DFT results

Compound  Space group  Functional  Result
HgSc₂Se₄  #111  DFT-LDA  hole mass (harmonic mean over directions) 1.176 m_e; shear modulus (Hill average) 8.56 GPa; Young's modulus (Hill average) 23.43 GPa; elastic constant C11 36.46 GPa; elastic constant C12 28.20 GPa
Cd₇S₂Se₃Te₂  #160  HSE12s  calculated smallest direct gap 0.835 eV; hole mass (harmonic mean over directions) 0.325 m_e